Computed values

* TiN(111)/a-HfO2/TiN(111) stack with 5.2 additional O atoms per nm², interface (1): HSE06 (remark: one small model of the interface; run without spin; this method failed its lab check on electron barriers) hole Schottky barrier height at the metal/oxide interface 4.97 eV
* Mo(110)/a-SiO2/Mo(110) stack with 1.8 additional O atoms per nm², interface (2): r²SCAN (remark: one small model of the interface; the same calculation in HSE06 failed its lab check on electron barriers) hole Schottky barrier height at the metal/oxide interface 3.80 eV
* Ti3AlC(001)/a-HfO2/Ti3AlC(001) stack, interface (2): HSE06 (remark: one small model of the interface; run without spin; this method failed its lab check on electron barriers) hole Schottky barrier height at the metal/oxide interface 4.69 eV